Computed values

Y₃Te₂Se [I4/mmm], (001) face, 9.1 Å film by PBEsol → density of states within about 0.2 eV of the Fermi energy 0.411 states/eV per atom